Calculated properties

According to HSE06 hybrid DFT, substitutional Ir on the Si site in alpha-quartz silica (#154) (charge -3, spin 1, about C1 symmetry, nucleus: O with 2 Si at 1.61 Å, 3.37 Å from the atom with the most spin) (remark: the ground state is unsure) has a p contribution to the site's PAW-sphere spin magnetisation of 0.005 electrons.